First-principles data

According to r2SCAN+SOC, a Si-for-In substitution (Si_In) in hexagonal Zr2InN (P63/mmc, no. 194) (1 in 8) has a ΔE_sub of 0.38 eV.
According to DFT (PBEsol), Nb substituting for Cu (site 2 of 2) in Cu3AsSe4 (I-42m) (1 in 15) has a ΔE_sub of -0.44 eV.
According to DFT (PBEsol), Pd substituting for Si (site 1 of 2) in alpha-Si3N4 (P31c) (1 in 12) has a ΔE_sub of 7.81 eV.
At the r2SCAN meta-GGA level, an Au-for-Pd substitution (Au_Pd) in hexagonal SrPdSb (P63/mmc, no. 194) (1 in 12) shows a ΔE_sub of -0.06 eV.
According to HSE06 hybrid DFT, O substituting for F (site 2 of 3) in SbAuF6 (P-1) (1 in 24) (remark: doubtful: it includes the strain energy of another functional's geometry) has a ΔE_sub of 2.70 eV.
According to r2SCAN+D3(BJ), a Cl-for-S substitution (Cl_S) (3-fold site) in Chevrel-phase Mo3S4 (1 in 16) has a ΔE_sub of -0.53 eV.
According to HSE06 hybrid DFT, a Fe-for-Cu substitution (Fe_Cu) in tetragonal LaYAgCu (P4mm, no. 99) (1 in 8) (remark: doubtful: it includes the strain energy of another functional's geometry) has a ΔE_sub of 2.16 eV.
At the r2SCAN+D3(BJ)-ATM level, P substituting for O (next to 2 Al) in Sr3Al2O6 (I4/mmm) (1 in 24) shows a ΔE_sub of 7.96 eV.
At the DFT (PBEsol) level, a Br-for-Cl substitution (Br_Cl) (site 2 of 3) in beta-Y2NCl3 (1 in 18) shows a ΔE_sub of 0.48 eV.
At the r2SCAN meta-GGA level, a Co-for-Pd substitution (Co_Pd) (6-fold site) in cubic La6Pd13Zn4 (Im-3m, no. 229) (1 in 26) shows a ΔE_sub of 1.85 eV.
At the PET-OMat-S (machine-learned potential) level, a Pd-for-Ta substitution (Pd_Ta) in wolframite-type gallium tantalate (1 in 4) shows a ΔE_sub of 10.02 eV.
According to vdW-DF, a Bi-for-Sb substitution (Bi_Sb) in orthorhombic CaPtSb (Pnma, no. 62) (1 in 8) (remark: doubtful: it includes the strain energy of another functional's geometry) has a ΔE_sub of 0.58 eV.